Relaxed structures from a DFT study of Nb on Si's site at the C core of the basal 90° Shockley partial in SiC (P63mc)

They can include metastable forms and reference structures, such as a clean host or a free molecule. Learned potentials proposed many of the starting structures, and made any amorphous part.

The defect in the dipole's cell (C448NbSi447, charge -1), relaxed in r2SCAN:
896
Lattice="19.5527 -20.1928 -1.5565 17.7566 20.1928 1.5522 0 0 12.3107" pbc="T T T"
Si 8.838 -2.435 -0.057
C 17.583 -17.964 -0.012
Si 19.378 -17.344 -0.006
C 19.459 -15.45 -0.007
Si 15.942 -14.793 -0.01
Si 21.25 -14.828 -0.007
C 15.971 -12.902 -0.011
C 21.286 -12.923 -0.009
Si 14.207 -12.271 -0.012
Si 19.515 -12.289 -0.01
Si 24.855 -12.31 -0.014
C 14.203 -10.397 -0.014
C 19.52 -10.395 -0.012
C 24.865 -10.397 -0.011
Si 12.426 -9.783 -0.015
Si 17.741 -9.763 -0.013
Si 23.084 -9.756 -0.011
Si 28.433 -9.758 -0.013
C 12.405 -7.909 -0.021
C 17.717 -7.87 -0.015
C 23.074 -7.845 -0.011
C 28.441 -7.828 -0.008
Si 8.879 -7.35 -0.03
Si 14.162 -7.269 -0.018
Si 19.486 -7.239 -0.013
Si 24.856 -7.198 -0.009
Si 30.233 -7.203 -0.016
C 8.877 -5.501 -0.048
C 14.115 -5.392 -0.021
C 19.432 -5.35 -0.014
C 24.827 -5.286 -0.005
C 30.258 -5.286 -0.02
Si 5.403 -4.827 -0.009
Si 10.621 -4.838 -0.031
Si 15.859 -4.738 -0.018
Si 21.197 -4.706 -0.014
Si 32.079 -4.687 -0.01
Si 26.616 -4.617 0.03
C 5.485 -2.95 0.002
C 10.592 -2.98 -0.035
C 15.752 -2.848 -0.017
C 21.083 -2.811 -0.018
C 32.16 -2.782 -0.015
Si 3.793 -2.244 0.019
Si 13.953 -2.235 -0.026
Si 19.26 -2.197 -0.015
Si 24.64 -2.117 0.008
Si 30.374 -2.106 -0.029
C 8.801 -0.634 -0.05
C 13.735 -0.351 -0.016
C 19.057 -0.312 -0.013
C 36.012 -0.304 -0.004
C 26.562 -2.683 0.09
C 4.067 -0.355 0.076
Si 6.004 0.194 0.103
Si 27.171 0.536 0.368
Si 9.321 0.226 1.414
Si 25.081 0.532 1.399
C 20.236 -17.982 1.536
C 22.125 -15.47 1.535
C 16.81 -15.431 1.529
Si 23.927 -14.859 1.53
Si 18.589 -14.809 1.53
C 13.328 -12.881 1.528
C 18.625 -12.912 1.529
C 23.957 -12.942 1.527
Si 16.858 -12.279 1.527
Si 22.182 -12.299 1.529
C 11.549 -10.41 1.525
C 16.858 -10.395 1.525
C 22.191 -10.396 1.528
C 27.54 -10.404 1.527
Si 9.772 -9.808 1.524
Si 15.082 -9.77 1.524
Si 20.408 -9.762 1.527
Si 25.76 -9.754 1.528
C 9.76 -7.946 1.514
C 15.057 -7.886 1.519
C 20.389 -7.862 1.526
C 25.76 -7.831 1.53
Si 11.519 -7.309 1.519
Si 16.818 -7.251 1.522
Si 22.165 -7.226 1.527
Si 27.547 -7.186 1.535
C 6.234 -5.49 1.53
C 11.491 -5.443 1.515
C 16.764 -5.366 1.521
C 22.116 -5.331 1.527
C 27.555 -5.266 1.546
Si 8.005 -4.925 1.498
Si 13.224 -4.768 1.517
Si 18.518 -4.723 1.523
Si 23.889 -4.676 1.531
Si 29.382 -4.654 1.533
C 8.02 -3.111 1.463
C 2.881 -2.878 1.549
C 13.139 -2.879 1.521
C 18.403 -2.83 1.522
C 23.774 -2.782 1.531
C 29.453 -2.757 1.533
Si 11.356 -2.28 1.508
Si 16.593 -2.211 1.522
Si 21.935 -2.176 1.526
Si 33.116 -2.172 1.528
C 11.121 -0.392 1.549
C 16.377 -0.326 1.533
C 21.694 -0.294 1.523
C 33.36 -0.279 1.501
Si 14.541 0.288 1.541
Si 19.894 0.328 1.528
Si 35.164 0.337 1.525
Si 29.927 0.395 1.524
C 8.972 2.121 1.498
C 14.386 2.184 1.536
C 19.729 2.22 1.532
C 24.915 2.384 1.548
Si 10.759 2.769 1.523
Si 16.155 2.822 1.534
Si 21.472 2.862 1.534
Si 31.861 2.895 1.544
C 5.259 4.688 1.544
C 10.697 4.673 1.533
C 16.073 4.715 1.537
C 21.4 4.746 1.541
C 31.924 4.781 1.544
Si 7.062 5.316 1.527
Si 12.477 5.324 1.535
Si 17.842 5.354 1.538
Si 23.15 5.4 1.549
Si 28.429 5.458 1.548
C 7.08 7.238 1.537
C 12.449 7.236 1.538
C 17.801 7.25 1.541
C 23.12 7.277 1.547
C 28.428 7.321 1.542
Si 10.659 7.861 1.54
Si 16.016 7.872 1.541
Si 21.342 7.882 1.543
Si 26.652 7.913 1.548
C 10.66 9.78 1.544
C 16.007 9.767 1.544
C 21.326 9.757 1.542
C 26.643 9.772 1.54
Si 14.23 10.407 1.545
Si 19.556 10.392 1.544
Si 24.867 10.378 1.541
C 24.862 12.243 1.539
C 14.25 12.313 1.548
C 19.566 12.281 1.546
Si 16.039 12.931 1.548
Si 21.342 12.891 1.545
C 21.381 14.769 1.549
Si 6.352 -2.383 1.563
Si 27.66 -2.092 1.606
C 1.346 -0.32 1.554
Si 3.164 0.293 1.567
C 3.365 2.187 1.556
C 30.086 2.289 1.558
Si 5.202 2.776 1.551
Si 26.666 2.989 1.6
C 26.668 4.844 1.572
C 16.092 14.824 1.551
Si 17.889 15.449 1.552
C 18.001 17.344 1.559
Si 16.256 17.995 1.554
C 28.156 -0.239 1.736
C 6.731 -0.55 1.813
C 8.235 -0.552 2.635
C 8.874 -5.508 3.044
Si 10.604 -4.828 3.046
C 10.557 -2.936 3.049
Si 8.781 -2.376 2.958
Si 24.681 -2.121 3.04
C 24.413 -0.239 2.996
C 30.82 -0.248 3.014
Si 22.557 0.358 3.041
Si 7.941 2.731 3.018
C 7.955 4.654 3.05
C 17.578 -17.964 3.068
Si 19.373 -17.343 3.073
C 19.457 -15.449 3.071
Si 15.953 -14.78 3.068
Si 21.248 -14.827 3.072
C 15.978 -12.895 3.067
C 21.285 -12.922 3.068
Si 14.21 -12.273 3.067
Si 19.513 -12.289 3.068
Si 24.857 -12.314 3.065
C 14.205 -10.4 3.064
C 19.519 -10.396 3.066
C 24.867 -10.399 3.066
Si 12.429 -9.789 3.061
Si 17.74 -9.764 3.065
Si 23.084 -9.758 3.067
Si 28.433 -9.757 3.068
C 12.411 -7.919 3.053
C 17.716 -7.871 3.062
C 23.075 -7.845 3.066
C 28.441 -7.827 3.075
Si 8.88 -7.357 3.057
Si 14.166 -7.275 3.056
Si 19.485 -7.24 3.064
Si 24.857 -7.2 3.068
Si 30.233 -7.203 3.076
C 14.122 -5.398 3.052
C 19.43 -5.351 3.063
C 24.829 -5.289 3.067
C 30.26 -5.286 3.084
Si 5.396 -4.834 3.078
Si 15.863 -4.74 3.059
Si 21.194 -4.708 3.064
Si 32.085 -4.694 3.075
Si 26.619 -4.62 3.074
C 5.469 -2.96 3.1
C 15.759 -2.848 3.061
C 21.076 -2.816 3.062
C 32.18 -2.8 3.079
C 26.57 -2.688 3.077
Si 3.77 -2.256 3.094
Si 13.962 -2.241 3.063
Si 19.256 -2.199 3.061
Si 30.411 -2.11 3.07
C 3.958 -0.357 3.122
C 13.695 -0.359 3.11
C 19.044 -0.315 3.057
C 35.998 -0.302 3.076
Si 11.82 0.227 3.144
Si 0.505 0.318 3.095
Si 17.241 0.312 3.062
Si 32.564 0.362 3.052
C 6.071 2.124 3.089
C 11.67 2.13 3.083
C 17.075 2.206 3.068
C 22.359 2.244 3.074
C 32.713 2.256 3.077
C 27.53 2.376 3.147
Si 2.497 2.824 3.098
Si 13.458 2.787 3.079
Si 18.828 2.842 3.069
Si 24.074 2.927 3.097
Si 34.49 2.871 3.078
Si 29.28 2.999 3.092
C 13.383 4.688 3.075
C 18.745 4.729 3.075
C 24.034 4.797 3.098
C 29.303 4.851 3.082
Si 9.762 5.285 3.07
Si 15.161 5.338 3.077
Si 20.503 5.37 3.079
Si 25.786 5.442 3.106
Si 31.073 5.438 3.082
C 9.761 7.216 3.077
C 15.125 7.242 3.079
C 20.465 7.258 3.081
C 25.771 7.306 3.09
Si 7.98 7.867 3.077
Si 13.336 7.865 3.08
Si 18.685 7.876 3.08
Si 23.995 7.898 3.085
Si 29.312 7.92 3.082
C 13.333 9.772 3.083
C 18.671 9.762 3.082
C 23.981 9.762 3.081
Si 11.554 10.424 3.083
Si 16.899 10.4 3.083
Si 22.207 10.38 3.082
C 11.567 12.348 3.086
C 16.915 12.297 3.086
C 22.207 12.255 3.084
Si 23.979 12.848 3.08
Si 18.696 12.916 3.086
Si 13.365 12.954 3.085
C 18.747 14.804 3.09
C 13.408 14.854 3.086
Si 20.534 15.422 3.09
Si 15.219 15.468 3.089
C 15.324 17.366 3.09
Si 18.909 17.977 3.098
Si 5.754 0.227 3.174
Si 27.878 0.564 3.442
Si 8.294 0.202 4.372
C 8.038 -3.028 4.535
Si 29.971 0.541 4.472
C 8.789 2.079 4.541
C 20.234 -17.98 4.613
C 22.124 -15.467 4.612
C 16.808 -15.434 4.608
Si 23.926 -14.855 4.609
Si 18.589 -14.81 4.61
C 13.325 -12.889 4.606
C 18.625 -12.913 4.608
C 23.956 -12.94 4.605
Si 16.859 -12.279 4.607
Si 22.181 -12.298 4.607
C 11.552 -10.413 4.602
C 16.859 -10.395 4.605
C 22.191 -10.395 4.606
C 27.539 -10.406 4.603
Si 9.774 -9.817 4.601
Si 15.082 -9.77 4.602
Si 20.409 -9.761 4.605
Si 25.76 -9.754 4.606
C 9.766 -7.96 4.59
C 15.057 -7.886 4.598
C 20.39 -7.86 4.603
C 25.759 -7.829 4.608
Si 11.523 -7.321 4.588
Si 16.819 -7.252 4.6
Si 22.167 -7.223 4.605
Si 27.542 -7.177 4.614
C 6.247 -5.482 4.607
C 11.5 -5.458 4.577
C 16.765 -5.368 4.599
C 22.122 -5.326 4.603
C 27.532 -5.242 4.625
Si 8.011 -4.884 4.575
Si 13.238 -4.792 4.594
Si 18.52 -4.725 4.601
Si 23.9 -4.67 4.603
Si 29.337 -4.603 4.609
C 2.871 -2.874 4.63
C 13.172 -2.912 4.596
C 18.407 -2.833 4.601
C 23.808 -2.767 4.594
C 29.335 -2.629 4.605
Si 11.4 -2.361 4.612
Si 6.356 -2.315 4.633
Si 16.605 -2.214 4.599
Si 21.947 -2.174 4.595
Si 33.126 -2.173 4.61
C 1.348 -0.32 4.645
C 16.41 -0.328 4.601
C 21.697 -0.294 4.569
C 33.359 -0.281 4.607
Si 14.599 0.291 4.609
Si 19.896 0.327 4.586
Si 35.16 0.337 4.619
Si 25.12 0.385 4.595
C 3.368 2.184 4.645
C 14.407 2.186 4.606
C 19.726 2.219 4.605
C 24.961 2.282 4.629
C 30.144 2.391 4.621
Si 10.684 2.683 4.601
Si 5.206 2.774 4.646
Si 16.168 2.826 4.607
Si 21.466 2.862 4.61
Si 31.895 2.938 4.618
C 10.658 4.624 4.611
C 5.26 4.684 4.628
C 16.078 4.717 4.613
C 21.398 4.747 4.617
C 26.666 4.831 4.648
C 31.944 4.81 4.619
Si 7.067 5.297 4.606
Si 12.456 5.299 4.612
Si 17.845 5.356 4.615
Si 23.144 5.412 4.625
Si 28.429 5.447 4.631
C 7.082 7.226 4.614
C 12.438 7.221 4.616
C 17.802 7.251 4.618
C 23.116 7.284 4.623
C 28.428 7.314 4.623
Si 10.655 7.859 4.616
Si 16.017 7.872 4.617
Si 21.34 7.885 4.621
Si 26.653 7.91 4.626
C 10.659 9.778 4.62
C 16.007 9.767 4.62
C 21.325 9.759 4.621
C 26.644 9.768 4.617
Si 14.23 10.408 4.621
Si 19.555 10.392 4.621
Si 24.867 10.374 4.62
C 24.863 12.239 4.618
C 14.249 12.315 4.623
C 19.565 12.28 4.625
Si 16.038 12.931 4.624
Si 21.34 12.889 4.624
C 16.09 14.825 4.627
C 21.375 14.767 4.629
Si 17.887 15.45 4.629
C 17.996 17.347 4.635
Si 16.249 17.995 4.631
Si 27.379 -2.065 4.672
C 6.548 -0.416 4.731
Si 3.169 0.291 4.676
Si 26.672 2.971 4.674
C 11.017 -0.53 4.796
C 26.895 -0.233 4.796
C 9.486 -0.562 5.522
Si 8.96 -2.394 5.996
C 17.582 -17.964 6.145
C 19.459 -15.45 6.15
Si 15.943 -14.794 6.146
C 15.972 -12.903 6.145
C 21.286 -12.923 6.147
Si 14.208 -12.272 6.143
Si 19.515 -12.288 6.146
Si 24.856 -12.313 6.143
C 14.205 -10.4 6.141
C 19.52 -10.395 6.144
C 24.866 -10.399 6.144
Si 12.428 -9.789 6.14
Si 17.741 -9.763 6.143
Si 23.084 -9.757 6.144
Si 28.433 -9.758 6.142
C 12.409 -7.917 6.134
C 17.717 -7.871 6.14
C 23.074 -7.845 6.144
C 28.441 -7.828 6.148
Si 8.881 -7.366 6.125
Si 14.166 -7.277 6.139
Si 19.486 -7.24 6.142
Si 24.856 -7.198 6.146
Si 30.233 -7.202 6.139
C 8.886 -5.524 6.1
C 14.124 -5.402 6.137
C 19.432 -5.35 6.14
C 24.827 -5.286 6.15
C 30.258 -5.286 6.135
Si 10.636 -4.888 6.134
Si 5.394 -4.832 6.141
Si 15.868 -4.744 6.139
Si 21.198 -4.707 6.141
Si 32.079 -4.687 6.145
C 10.646 -3.058 6.136
C 5.461 -2.954 6.143
C 15.771 -2.854 6.14
C 21.085 -2.812 6.136
C 32.16 -2.782 6.14
Si 13.984 -2.248 6.139
Si 19.264 -2.198 6.137
Si 30.374 -2.106 6.127
C 13.798 -0.359 6.148
C 19.067 -0.313 6.135
C 24.234 -0.263 6.098
C 30.642 -0.215 6.079
Si 17.258 0.313 6.14
Si 22.49 0.348 6.121
Si 32.498 0.372 6.126
C 11.701 2.127 6.128
C 17.08 2.206 6.145
C 22.349 2.243 6.145
Si 7.957 2.717 6.124
Si 13.475 2.799 6.138
Si 18.832 2.841 6.148
C 7.962 4.646 6.143
C 13.39 4.695 6.148
Si 9.764 5.286 6.148
Si 19.377 -17.344 6.153
Si 21.25 -14.827 6.152
Si 26.616 -4.618 6.185
C 26.562 -2.683 6.245
Si 3.772 -2.248 6.174
Si 24.64 -2.117 6.163
C 4.026 -0.355 6.234
C 36.006 -0.303 6.152
Si 11.997 0.23 6.18
Si 0.496 0.32 6.173
C 6.099 2.13 6.203
C 32.701 2.258 6.156
C 27.518 2.352 6.225
Si 2.493 2.828 6.178
Si 24.068 2.931 6.151
Si 29.271 2.947 6.175
Si 34.486 2.868 6.16
C 18.747 4.729 6.153
C 24.031 4.798 6.157
C 29.296 4.819 6.168
Si 15.166 5.342 6.15
Si 20.505 5.37 6.157
Si 25.785 5.439 6.18
Si 31.067 5.426 6.16
C 9.762 7.216 6.153
C 15.128 7.244 6.155
C 20.465 7.257 6.159
C 25.771 7.304 6.167
Si 7.98 7.865 6.154
Si 13.338 7.864 6.153
Si 18.686 7.876 6.158
Si 23.994 7.896 6.163
Si 29.313 7.919 6.159
C 13.335 9.77 6.157
C 18.671 9.762 6.16
C 23.981 9.759 6.159
Si 11.556 10.419 6.159
Si 16.898 10.4 6.16
Si 22.209 10.382 6.16
C 11.573 12.336 6.163
C 16.914 12.297 6.163
C 22.211 12.258 6.161
Si 18.695 12.915 6.164
Si 23.986 12.852 6.158
Si 13.367 12.952 6.164
C 18.743 14.804 6.168
C 13.414 14.85 6.168
Si 20.529 15.423 6.169
Si 15.222 15.467 6.168
C 15.33 17.365 6.171
Si 18.902 17.977 6.18
Si 5.9 0.222 6.306
Si 27.171 0.536 6.524
Si 9.423 0.175 7.355
C 8.04 -3.075 7.518
Si 8.014 -4.906 7.617
Si 25.079 0.532 7.555
C 8.992 2.091 7.593
C 20.237 -17.982 7.695
C 22.127 -15.469 7.693
C 16.809 -15.431 7.685
Si 23.93 -14.86 7.69
Si 18.589 -14.809 7.686
C 13.328 -12.882 7.683
C 18.625 -12.912 7.684
C 23.958 -12.943 7.684
Si 16.858 -12.279 7.683
Si 22.182 -12.299 7.685
C 11.55 -10.411 7.682
C 16.859 -10.395 7.681
C 22.191 -10.396 7.684
C 27.541 -10.404 7.681
Si 9.772 -9.812 7.681
Si 15.082 -9.771 7.681
Si 20.408 -9.762 7.683
Si 25.761 -9.754 7.683
C 9.763 -7.951 7.671
C 15.058 -7.888 7.678
C 20.389 -7.862 7.681
C 25.76 -7.831 7.685
Si 11.525 -7.323 7.679
Si 16.819 -7.252 7.679
Si 22.165 -7.226 7.683
Si 27.547 -7.186 7.69
C 6.241 -5.483 7.675
C 11.504 -5.467 7.679
C 16.767 -5.368 7.679
C 22.116 -5.331 7.682
C 27.554 -5.266 7.701
Si 13.234 -4.78 7.676
Si 18.522 -4.725 7.679
Si 23.889 -4.677 7.686
Si 29.382 -4.654 7.688
C 2.873 -2.881 7.704
C 13.166 -2.892 7.678
C 18.413 -2.833 7.678
C 23.774 -2.782 7.687
C 29.453 -2.757 7.688
Si 6.349 -2.387 7.677
Si 11.393 -2.305 7.664
Si 16.61 -2.213 7.68
Si 21.936 -2.176 7.681
Si 33.115 -2.172 7.685
C 11.194 -0.416 7.697
C 1.334 -0.32 7.712
C 16.424 -0.327 7.68
C 21.695 -0.294 7.678
C 33.359 -0.279 7.658
Si 3.146 0.295 7.734
Si 14.616 0.295 7.69
Si 19.896 0.327 7.684
Si 35.162 0.337 7.683
Si 29.927 0.395 7.679
C 3.361 2.19 7.718
C 14.405 2.19 7.679
C 19.729 2.219 7.688
C 30.086 2.289 7.713
C 24.914 2.383 7.703
Si 5.2 2.784 7.721
Si 10.773 2.764 7.665
Si 16.167 2.828 7.684
Si 21.472 2.862 7.689
Si 31.861 2.895 7.7
C 5.257 4.692 7.705
C 10.699 4.671 7.683
C 16.079 4.719 7.689
C 21.4 4.746 7.697
C 26.668 4.844 7.728
C 31.924 4.781 7.699
Si 7.065 5.305 7.681
Si 12.479 5.325 7.689
Si 17.846 5.357 7.692
Si 23.15 5.399 7.704
Si 28.429 5.457 7.703
C 7.082 7.231 7.691
C 12.449 7.237 7.694
C 17.803 7.252 7.695
C 23.12 7.276 7.702
C 28.429 7.32 7.698
Si 10.659 7.861 7.692
Si 16.018 7.874 7.694
Si 21.343 7.882 7.699
Si 26.652 7.91 7.704
C 10.66 9.779 7.697
C 16.008 9.768 7.698
C 21.326 9.757 7.698
C 26.644 9.768 7.696
Si 14.231 10.407 7.698
Si 19.556 10.392 7.699
Si 24.866 10.373 7.697
C 24.863 12.236 7.694
C 14.249 12.313 7.702
C 19.565 12.28 7.701
Si 16.038 12.931 7.703
Si 21.34 12.889 7.701
C 16.09 14.824 7.707
C 21.375 14.766 7.703
Si 17.886 15.448 7.709
C 17.994 17.343 7.716
Si 16.251 17.995 7.711
Si 27.66 -2.092 7.762
Si 26.665 2.989 7.756
C 6.73 -0.559 7.871
C 28.156 -0.239 7.892
C 8.252 -0.594 8.519
Si 8.787 -2.378 9.045
C 17.578 -17.963 9.224
Si 19.374 -17.343 9.229
C 19.456 -15.448 9.227
Si 15.953 -14.78 9.224
Si 21.248 -14.827 9.228
C 15.978 -12.895 9.223
C 21.285 -12.922 9.224
Si 14.209 -12.273 9.223
Si 19.514 -12.288 9.224
Si 24.86 -12.315 9.22
C 14.205 -10.401 9.221
C 19.52 -10.395 9.222
C 24.868 -10.4 9.222
Si 12.43 -9.789 9.221
Si 17.74 -9.764 9.221
Si 23.085 -9.758 9.222
Si 28.433 -9.757 9.222
C 12.412 -7.92 9.217
C 17.716 -7.872 9.219
C 23.075 -7.846 9.222
C 28.441 -7.827 9.23
Si 8.877 -7.346 9.205
Si 14.166 -7.273 9.216
Si 19.485 -7.241 9.22
Si 24.857 -7.2 9.223
Si 30.233 -7.203 9.232
C 8.87 -5.492 9.181
C 14.124 -5.397 9.214
C 19.431 -5.351 9.22
C 24.829 -5.289 9.222
C 30.26 -5.286 9.24
Si 5.398 -4.836 9.223
Si 10.606 -4.827 9.195
Si 15.866 -4.74 9.217
Si 21.195 -4.708 9.22
Si 32.085 -4.695 9.231
Si 26.619 -4.62 9.23
C 5.477 -2.972 9.226
C 10.555 -2.948 9.175
C 15.768 -2.849 9.218
C 21.078 -2.816 9.219
C 32.18 -2.8 9.236
C 26.57 -2.688 9.232
Si 3.782 -2.253 9.239
Si 13.976 -2.232 9.219
Si 19.259 -2.199 9.22
Si 24.681 -2.121 9.196
Si 30.411 -2.11 9.226
C 13.784 -0.345 9.22
C 19.05 -0.315 9.217
C 35.998 -0.302 9.235
C 24.411 -0.239 9.152
C 30.82 -0.248 9.17
Si 11.94 0.243 9.239
Si 17.25 0.313 9.224
Si 22.555 0.357 9.198
Si 32.564 0.362 9.209
C 6.105 2.115 9.238
C 11.706 2.155 9.214
C 17.076 2.207 9.224
C 22.357 2.244 9.231
C 32.713 2.256 9.233
Si 7.978 2.709 9.158
Si 13.479 2.804 9.222
Si 18.829 2.843 9.225
Si 34.489 2.871 9.235
Si 29.28 2.999 9.248
C 7.971 4.644 9.198
C 13.398 4.703 9.227
C 18.746 4.73 9.23
C 29.303 4.851 9.238
Si 9.775 5.293 9.221
Si 15.171 5.346 9.23
Si 20.504 5.371 9.234
Si 31.073 5.438 9.238
C 9.764 7.221 9.23
C 15.131 7.248 9.233
C 20.465 7.258 9.237
C 25.771 7.306 9.247
Si 7.982 7.866 9.231
Si 13.342 7.872 9.233
Si 18.686 7.877 9.235
Si 23.995 7.898 9.241
Si 29.312 7.919 9.238
C 13.335 9.777 9.237
C 18.671 9.762 9.237
C 23.981 9.761 9.237
Si 11.555 10.425 9.237
Si 16.898 10.4 9.238
Si 22.208 10.381 9.237
C 11.567 12.349 9.241
C 16.915 12.297 9.241
C 22.209 12.257 9.238
Si 18.695 12.915 9.242
Si 23.983 12.851 9.232
Si 13.365 12.954 9.24
C 18.745 14.803 9.246
C 13.408 14.854 9.242
Si 20.531 15.42 9.246
Si 15.219 15.468 9.245
C 15.323 17.366 9.248
C 3.977 -0.356 9.259
Si 5.817 0.202 9.298
Si 0.506 0.318 9.256
C 27.53 2.376 9.302
Si 2.5 2.823 9.259
Si 24.073 2.926 9.253
C 24.034 4.797 9.254
Si 25.785 5.441 9.262
Si 18.904 17.977 9.256
Si 27.877 0.564 9.597
Nb 8.774 0.187 10.575
Si 29.971 0.541 10.628
C 9.761 -7.947 10.744
Si 11.519 -7.308 10.746
C 11.49 -5.442 10.736
Si 8.012 -4.87 10.718
Si 13.226 -4.77 10.746
C 8.045 -3.011 10.671
C 13.139 -2.891 10.742
Si 11.352 -2.277 10.724
C 11.11 -0.443 10.706
C 21.695 -0.294 10.728
Si 19.893 0.327 10.747
C 8.91 2.246 10.74
C 20.238 -17.98 10.766
C 22.127 -15.469 10.764
C 16.807 -15.433 10.763
Si 23.93 -14.859 10.76
Si 18.588 -14.81 10.765
C 13.324 -12.888 10.762
C 18.624 -12.912 10.763
C 23.958 -12.942 10.758
Si 16.858 -12.279 10.762
Si 22.183 -12.299 10.761
C 11.549 -10.409 10.759
C 16.858 -10.395 10.761
C 22.191 -10.396 10.761
C 27.54 -10.405 10.758
Si 9.772 -9.808 10.756
Si 15.082 -9.768 10.759
Si 20.409 -9.761 10.76
Si 25.761 -9.753 10.761
C 15.057 -7.885 10.756
C 20.391 -7.86 10.759
C 25.759 -7.829 10.763
Si 16.818 -7.251 10.757
Si 22.167 -7.223 10.76
Si 27.542 -7.177 10.769
C 6.249 -5.474 10.758
C 16.765 -5.367 10.757
C 22.122 -5.325 10.76
C 27.532 -5.242 10.78
Si 18.519 -4.724 10.758
Si 23.9 -4.669 10.759
Si 29.337 -4.603 10.765
C 2.888 -2.873 10.783
C 18.406 -2.832 10.759
C 23.808 -2.767 10.75
C 29.335 -2.629 10.761
Si 6.35 -2.317 10.761
Si 16.602 -2.212 10.759
Si 21.947 -2.174 10.752
Si 33.126 -2.173 10.766
Si 27.379 -2.064 10.827
C 6.565 -0.48 10.8
C 1.365 -0.32 10.799
C 16.409 -0.326 10.764
C 33.36 -0.281 10.764
Si 3.203 0.285 10.824
Si 14.594 0.294 10.765
Si 35.161 0.338 10.776
Si 25.12 0.385 10.751
C 3.386 2.181 10.797
C 14.405 2.191 10.764
C 19.724 2.219 10.763
C 24.961 2.282 10.784
C 30.144 2.391 10.776
Si 5.233 2.759 10.796
Si 10.758 2.763 10.751
Si 16.166 2.828 10.765
Si 21.465 2.862 10.767
Si 31.895 2.938 10.774
Si 26.672 2.971 10.829
C 5.27 4.677 10.782
C 10.696 4.676 10.762
C 16.08 4.72 10.768
C 21.397 4.747 10.773
C 26.666 4.831 10.804
C 31.943 4.81 10.775
Si 7.077 5.291 10.761
Si 12.479 5.327 10.766
Si 17.846 5.357 10.771
Si 23.143 5.412 10.781
Si 28.429 5.447 10.786
C 7.086 7.223 10.767
C 12.45 7.239 10.771
C 17.804 7.252 10.774
C 23.116 7.285 10.78
C 28.428 7.314 10.779
Si 10.66 7.864 10.77
Si 16.019 7.875 10.773
Si 21.34 7.885 10.777
Si 26.653 7.911 10.783
C 10.66 9.781 10.775
C 16.008 9.769 10.776
C 21.325 9.76 10.777
C 26.643 9.769 10.774
Si 14.231 10.41 10.776
Si 19.555 10.392 10.777
Si 24.867 10.377 10.775
C 24.862 12.243 10.771
C 14.249 12.316 10.779
C 19.565 12.28 10.78
Si 16.038 12.932 10.78
Si 21.341 12.889 10.778
C 16.091 14.825 10.783
C 21.377 14.764 10.781
Si 17.888 15.45 10.786
C 17.998 17.347 10.794
Si 16.251 17.995 10.789
C 26.895 -0.233 10.952
C 30.642 -0.215 12.235
C 24.235 -0.263 12.254
Si 11.888 0.239 12.264
Si 0.507 0.319 12.324
Si 17.239 0.313 12.305
Si 22.491 0.349 12.278
Si 32.497 0.373 12.281
C 6.139 2.119 12.35
C 11.694 2.152 12.29
C 17.073 2.206 12.306
C 22.349 2.243 12.301
C 32.701 2.258 12.312
Si 7.986 2.741 12.307
Si 2.499 2.825 12.326
Si 13.47 2.799 12.299
Si 18.827 2.84 12.306
Si 24.068 2.931 12.306
Si 29.271 2.947 12.33
Si 34.485 2.869 12.316
C 7.97 4.665 12.31
C 13.393 4.7 12.306
C 18.745 4.728 12.31
C 24.031 4.799 12.312
C 29.296 4.82 12.324
Si 9.775 5.3 12.304
Si 15.168 5.343 12.307
Si 20.504 5.369 12.313
Si 25.785 5.44 12.335
Si 31.066 5.427 12.316
C 9.766 7.225 12.31
C 15.13 7.246 12.311
C 20.465 7.257 12.315
C 25.771 7.305 12.323
Si 7.981 7.866 12.308
Si 13.342 7.87 12.311
Si 18.685 7.876 12.314
Si 23.994 7.898 12.318
Si 29.312 7.922 12.315
C 13.336 9.774 12.315
C 18.671 9.762 12.316
C 23.982 9.762 12.314
Si 11.557 10.42 12.315
Si 16.898 10.4 12.316
Si 22.21 10.384 12.315
C 11.573 12.337 12.319
C 16.915 12.298 12.319
C 22.212 12.261 12.316
Si 18.697 12.916 12.319
Si 23.987 12.858 12.312
Si 13.368 12.952 12.32
C 18.748 14.805 12.323
C 13.414 14.85 12.324
Si 20.536 15.425 12.324
Si 15.222 15.467 12.324
C 15.331 17.365 12.328
Si 18.915 17.978 12.335
C 27.518 2.352 12.381
